According to vdW-DF2, CO on W(110) precovered with 0.5 ML O in threefold hollow sites, (2×1) cell (undissociated, 0.88 molecules/nm²) has a minimum C-W distance between adsorbate C and surface W of 2.09 Å.